Calculated properties

When Co2CuGe3 (space group P21) is calculated with r²SCAN, the calculated density is 8.52 g/cm^3, the energy relative to competing phases is 192 meV per atom, the cohesive energy of the solid is 4.04 eV/atom and the density of states at the Fermi level is 0.17 per eV per atom. We ran r²SCAN on Co2NiGa4 (space group I4/mmm) and found that its calculated density is 8.27 g/cm^3, its energy relative to competing phases is 59 meV per atom, its cohesive energy of the solid is 3.86 eV/atom and its density of states at the Fermi level is 0.43 per eV per atom. We ran r2SCAN+rVV10 on MgSn5N4 (space group R-3m) and found that its calculated density is 6.40 g/cm^3, its energy relative to competing phases is 144 meV per atom, its cohesive energy of the solid is 3.92 eV/atom and its density of states at the Fermi level is 0.12 per eV per atom. We ran r²SCAN on yttrium orthoborate (space group Pm-3m) and found that its calculated density is 5.92 g/cm^3 and its cohesive energy of the solid is 6.24 eV/atom. When Ta2O2N (space group P1) (no spin) is calculated with r²SCAN, the calculated density is 11.66 g/cm^3, the cohesive energy of the solid is 7.50 eV/atom and the density of states at the Fermi level is 0.008 per eV per atom. We ran r2SCAN+U on PrCuO3 (space group R-3c) and found that its calculated density is 7.39 g/cm^3 and its energy relative to competing phases is 24 meV per atom. When Sr2LaTi3H3O6 (space group P63/mmc) is calculated with r²SCAN, the calculated density is 5.01 g/cm^3, the energy relative to competing phases is 76 meV per atom, the cohesive energy of the solid is 5.51 eV/atom and the density of states at the Fermi level is 0.16 per eV per atom. When FeGeTe3 (space group Cmc21) is calculated with r2SCAN+rVV10, the calculated density is 6.31 g/cm^3, the energy relative to competing phases is 76 meV per atom, the cohesive energy of the solid is 3.31 eV/atom and the density of states at the Fermi level is 0.31 per eV per atom. When La3YSc3AlO12 (space group P1) is calculated with r²SCAN, the calculated density is 5.71 g/cm^3, the energy relative to competing phases is 36 meV per atom and the cohesive energy of the solid is 7.03 eV/atom. We ran r²SCAN on FeCo2Pt3 (space group Cmmm) and found that its calculated density is 15.45 g/cm^3, its energy relative to competing phases is 12 meV per atom, its cohesive energy of the solid is 5.42 eV/atom and its density of states at the Fermi level is 0.65 per eV per atom. When antifluorite dirubidium telluride (space group Fm-3m) is calculated with r2SCAN+rVV10, the calculated density is 3.26 g/cm^3, the energy relative to competing phases is 8 meV per atom and the cohesive energy of the solid is 2.58 eV/atom. When Rb2Te (phase not stated) is measured, the density is 3.62 g/cm³ (pycnometric). When In4Bi3Sb (space group P-43m) is calculated with r2SCAN+rVV10, the calculated density is 6.77 g/cm^3, the energy relative to competing phases is 3 meV per atom, the cohesive energy of the solid is 2.70 eV/atom and the density of states at the Fermi level is 0.01 per eV per atom. We ran r²SCAN on gallia (space group Immm) and found that its calculated density is 6.09 g/cm^3, its energy relative to competing phases is 122 meV per atom and its cohesive energy of the solid is 4.80 eV/atom. When Ga2O3 (α, R-3c) is measured, the density is 6.48 g/cm³ (293 K). When Ga2O3 (β, monoclinic, C2/m) is measured, the cohesive energy is 4.9031 eV per atom (0 K). We ran r²SCAN on SrZr2NbN5 (space group C2/m) and found that its calculated density is 5.96 g/cm^3, its energy relative to competing phases is 17 meV per atom, its cohesive energy of the solid is 6.35 eV/atom and its density of states at the Fermi level is 0.08 per eV per atom. We ran r2SCAN+rVV10 on Bi3InTe6 (space group P-3m1) and found that its calculated density is 7.54 g/cm^3, its energy relative to competing phases is 94 meV per atom, its cohesive energy of the solid is 2.74 eV/atom and its density of states at the Fermi level is 0.05 per eV per atom. We ran r2SCAN+rVV10 on Bi2Mg9Te6 (space group C2) and found that its calculated density is 4.09 g/cm^3 and its cohesive energy of the solid is 2.90 eV/atom. When Ir2AsO5 (space group Immm) is calculated with r2SCAN+rVV10, the calculated density is 10.46 g/cm^3, the energy relative to competing phases is 159 meV per atom, the cohesive energy of the solid is 4.96 eV/atom and the density of states at the Fermi level is 0.19 per eV per atom. We ran r²SCAN on Sr2Lu2O5 (space group Pbam) and found that its calculated density is 7.51 g/cm^3. We ran r²SCAN on Nb2RuRh4Pt (space group I4/mmm) and found that its calculated density is 12.69 g/cm^3, its energy relative to competing phases is 22 meV per atom, its cohesive energy of the solid is 6.37 eV/atom and its density of states at the Fermi level is 0.57 per eV per atom. We ran r2SCAN+U on MgTi3O6 (space group R-3) and found that its calculated density is 4.03 g/cm^3 and its energy relative to competing phases is 79 meV per atom. We ran r²SCAN on Nb8Si (space group P4/mmm) and found that its calculated density is 8.10 g/cm^3, its energy relative to competing phases is 10 meV per atom, its cohesive energy of the solid is 6.44 eV/atom and its density of states at the Fermi level is 0.92 per eV per atom. When Bi3GaSe6 (space group Pm) is calculated with r2SCAN+rVV10, the calculated density is 6.72 g/cm^3, the energy relative to competing phases is 43 meV per atom and the cohesive energy of the solid is 3.15 eV/atom. We ran r2SCAN+rVV10 on ordered AlSb0.8P0.2 (space group P21) and found that its calculated density is 3.99 g/cm^3, its energy relative to competing phases is 23 meV per atom and its cohesive energy of the solid is 3.66 eV/atom. When Ni2FeF7 (space group P21212) is calculated with r2SCAN+U, the calculated density is 4.48 g/cm^3 and the energy relative to competing phases is 13 meV per atom. When RuIrSn6 (space group P-1) is calculated with r²SCAN, the calculated density is 9.29 g/cm^3, the energy relative to competing phases is 50 meV per atom and the density of states at the Fermi level is 0.31 per eV per atom. When Lu2HgSiO6 (space group P21/c) is calculated with r2SCAN+rVV10, the calculated density is 8.72 g/cm^3, the energy relative to competing phases is 172 meV per atom and the cohesive energy of the solid is 6.04 eV/atom. When GaRhF6 (space group R32) is calculated with r²SCAN, the calculated density is 5.14 g/cm^3, the energy relative to competing phases is 3 meV per atom and the cohesive energy of the solid is 4.05 eV/atom. When Mg3Co4Ge3 (space group Cm) is calculated with r²SCAN, the calculated density is 6.19 g/cm^3, the energy relative to competing phases is 108 meV per atom, the cohesive energy of the solid is 3.65 eV/atom and the density of states at the Fermi level is 0.39 per eV per atom. When Sb3Te5 (space group C2/m) is calculated with r2SCAN+rVV10, the calculated density is 6.31 g/cm^3, the energy relative to competing phases is 14 meV per atom, the cohesive energy of the solid is 2.72 eV/atom and the density of states at the Fermi level is 0.00 per eV per atom. We ran r²SCAN on CrGe4 (space group P-3m1) and found that its calculated density is 5.41 g/cm^3, its energy relative to competing phases is 27 meV per atom, its cohesive energy of the solid is 3.78 eV/atom and its density of states at the Fermi level is 0.04 per eV per atom. When LiVF3 (space group P6322) is calculated with r²SCAN, the calculated density is 3.46 g/cm^3, the energy relative to competing phases is 132 meV per atom and the cohesive energy of the solid is 4.74 eV/atom. We ran r²SCAN on Y3FeNi (space group C2/m) and found that its calculated density is 5.39 g/cm^3, its cohesive energy of the solid is 4.39 eV/atom and its density of states at the Fermi level is 0.708 per eV per atom.